DFT results

Crystal; Symmetry; Method; Mean atomic volume [Å^3/atom]
AlHgY₂; P4/mmm, tetragonal; DFT (LDA); 23.0